DFT results

IrF₆ on CO/Ir(211) at a precoverage of 7.3 CO/nm², 1.09 nm² cell; rev-vdW-DF2 (remark: this method missed its lab check on clean surfaces; an adsorbed state may be short-lived; the layer has a lower arrangement that the search missed; it binds differently on the clean surface); adsorption energy difference from the bare surface (positive if weaker): 0.38 eV
AlP (F-43m) with Mg on 6.25% of the Al sites (1.5×10²¹ cm⁻³), periodic array of neutral dopants, at the undoped r2SCAN lattice, no spin-orbit coupling; HSE06 on r2SCAN geometries (remark: not checked against measurements); height of the valence-band maximum (VBM) above the Fermi energy: 0.172 eV; EC − EF: 2.402 eV
hexagonal La₂O₃ [P-3m1], substitutional germanium impurity at the lanthanum site adjacent to the hydrogen interstitial (Ge_La–Hᵢ), charge +1, spin 1/2, about Cs symmetry, nucleus: O with 1 Ge at 1.93 Å and 3 La at 2.53 to 2.58 Å, 1.93 Å from the atom with the most spin, mean of 2 alike; r2SCAN on HSE06 geometries (remark: this charge is never the stable one); ¹⁷O NQCC: -4.53 MHz; local spin population from Voronoi analysis: 0.145 electrons
CuAu-I ordered In₀.₅Ga₀.₅As [P-4m2], substitutional tellurium impurity at the arsenic site adjacent to an arsenic vacancy (Te_As–V_As), In and Ga in alternate (001) planes (the real alloy is mostly random), charge +2, atom: As with 2 Ga at 2.41 to 2.49 Å and 2 In at 2.64 to 2.67 Å, 4.0 Å from the defect; HSE06 ΔSCF on r2SCAN geometries (remark: such values missed their lab check; one k-point can split like atoms by about 0.3 eV); As 3d core-level shift relative to the perfect crystal: 0.56 eV
Mo3Si [Pm-3n], S trapped at a vacancy of Si, S next to 12 Mo; r²SCAN; minimum S-Mo distance: 2.74 Å; S–vacancy distance (vacancy on the nearest ideal Si site): 0.00 Å
α-cristobalite SiO₂(101) surface with 4.9 single silanol groups per nm², band of the O-H stretch of hydrogen-bonded OH bonded to Si (one mode per cell) at the reacting site after the step O-H* + HfCl4 → O-HfCl3* + HCl, 1.6 nm² cell; r2SCAN+rVV10 (remark: the product may have lower forms); mean internuclear distance r of the bonds taking part in the stretch: 0.969 Å; k∥ (Cartesian, interatomic, along the bond): 45.3 eV/Å²; hydrogen-bonded H···Cl separation: 2.26 Å
molecule of N₂ occupying an interstice of a low-density amorphous InGaZnO₄ network (mass density 5.24 g/cm³); HSE (remark: a learned potential made the glass; not checked against measurements; a lower hop is often missed; one hop doesn't show how mobile it is; the sites that gave a value needn't be typical); spread (1σ) over sites adjacent to voids in the lowest barrier for an elementary N₂ diffusion step at charge 0: 1.39 eV
monoclinic HfO₂, substitutional nitrogen impurity at the oxygen site adjacent to a substitutional niobium impurity at the hafnium site (N_O–Nb_Hf), charge +1, spin 1/2, on the O site with 3 Hf at a mean 2.08 Å, about C1 symmetry, nucleus: O with 3 Hf at 2.17 to 2.27 Å and 1 Nb at 2.20 Å, 2.85 Å from the atom with the most spin; HSE (remark: this charge is never the stable one); smallest-magnitude principal value of the ¹⁷O hyperfine tensor: -3.92 MHz; principal component of A(¹⁷O) with the second-largest magnitude: -4.09 MHz; oxygen-17 hyperfine interaction tensor eigenvalue farthest from zero: -15.6 MHz; core-polarization contribution to the ¹⁷O isotropic hyperfine coupling constant: 2.89 MHz
reaction Mo((CH3)3CN)2(N(CH3)2)2* + H* → Mo((CH3)3CN)2(N(CH3)2)* + HN(CH3)2* on Si-terminated Mo5Si3(110); RPBE//rev-vdW-DF2 (remark: this method puts whole depositions too far uphill); reaction energy for separately adsorbed reactants and products: 0.14 eV
a 3-atom Pd cluster on TiN(111), with a full layer of O in the places of the next N, lowest form found, unreacted with the surface; r2SCAN+rVV10 (remark: this method missed its lab check; an idealized termination); Eb = [n E_adatom/slab − E_cluster/slab − (n − 1) E_slab]/n: 0.34 eV; energy to remove one atom from the cluster as an isolated adatom: 0.75 eV; binding energy per atom relative to free atoms (positive = bound): 2.17 eV
the gas-phase dissociation SeMe(NHtBu)⁺ → Se(NHtBu) + CH3⁺; ωB97M-V//ωB97X-D3(BJ) (remark: not checked against measurements; the ion is at best metastable); dissociation energy (T = 0 K): 4.69 eV
c-BN, Gaᵢ diffusion, path: the lowest for long-range travel, charge +1; r²SCAN (remark: not checked against measurements); migration energy: 5.42 eV